Computed values

LDA gives Sn5Te6(110) (space group C2/m) (18.6 Å thick layer) a work function of 4.88 eV. PBEsol predicts that the neutral point defect H_i in Sn4PbSe5 (space group C2/m) (30 atoms per supercell, pure elements as reference) has a formation energy of 1.17 eV.